Compound & System & Theory & Remark & Parent-crystal ΔE vs. bulk monoclinic (P21/c) [meV per cation] \\
\hline
unsupported (101) nanosheet comprising 12 cationic layers of orthorhombic Pca21-HfO$_2$ & bulk polarization along c, pristine surfaces & r2SCAN+rVV10 & not checked against measurements & 44.8 \\